First-principles data

PBEsol run on L12 NbZn3, (1 1 0) slab finished: work function = 4.2 eV
r²SCAN+rVV10 run on Ba3AlO5 in I4/mcm, (1 1 2) slab finished: work function = 3.0 eV
r2SCAN run on ZrTaCo4 in F-43m, (210) surface finished: work function = 4.0 eV
r2SCAN run on BaPd3Sn in Imma, (0 1 1) slab finished: work function = 3.7 eV
r2SCAN run on Mn3Al5 in I4/mmm, (1 1 2) slab finished: work function = 4.2 eV
r2SCAN run on NdRh3Sb2 in C2/m, (001) surface finished: work function = 3.3 eV
r2SCAN run on HfSn in P213, (1 1 0) slab finished: work function = 4.5 eV
r2SCAN run on BaPd2PbAs in I4/mmm, (114) surface finished: work function = 3.6 eV
r²SCAN+rVV10 run on L12 ScAl3 in Pm-3m, (110) surface finished: work function = 4.0 eV
r2SCAN run on Pd5Au2Sb in I4/mmm, (1 1 2) slab finished: work function = 4.8 eV
r2SCAN run on Pd2In in Pnma, (1 0 0) slab finished: work function = 4.3 eV
r2SCAN run on Y2Co3Si in R-3m, (01-12) surface finished: work function = 3.1 eV
r2SCAN run on Fe2Co13 in C2/m, (1 0 -1) slab finished: work function = 4.3 eV
r²SCAN+rVV10 run on Sc2GaAs in Cmcm, (1 0 1) slab finished: work function = 4.1 eV
r2SCAN run on Th3ScN in Pm-3m, (111) surface finished: work function = 3.5 eV
r2SCAN run on Ti3Ir3Al2 in R3m, (11-20) slab finished: work function = 4.5 eV
r2SCAN run on Ru3Al2Ge in P-3m1, (10-12) slab finished: work function = 4.7 eV
r2SCAN run on Sc2Au in Pnma, (013) surface finished: work function = 3.6 eV
r2SCAN run on Ru5Si3 in Pbam, (041) surface finished: work function = 4.8 eV
r2SCAN run on La2Cu2Sn in Cmmm, (061) surface finished: work function = 3.2 eV
r²SCAN+rVV10 run on ScGe3 in Cmcm, (1 3 1) slab finished: work function = 4.2 eV
PBEsol run on ordered TiGe0.25Si0.75 in P21/m, (0 1 2) slab finished: work function = 4.1 eV
r2SCAN run on WReB in Fmmm, (131) surface finished: work function = 4.9 eV
r²SCAN+rVV10 run on Ag2SnTe3 in Imm2, (010) surface finished: work function = 4.8 eV